DFT results

PW6B95-D3(BJ)//ωB97X-D3(BJ) gives the gas-phase silylation Al(CH3CH(CH3)O)(CH3)2 + SiH4 → Al(CH3CH(CH3)O)(SiH3)(CH3) + CH4 (remark: not checked against measurements) a molar reaction enthalpy ΔrH at T = 298 K of -8.5 kJ/mol.